HSE06 fit to orders, Monte Carlo run on Ni2CuO3 (C2/m, No. 12) (remark: classical, and 571 K with the quantum factor) finished: Néel temperature from HSE06 energy mapping = 252 K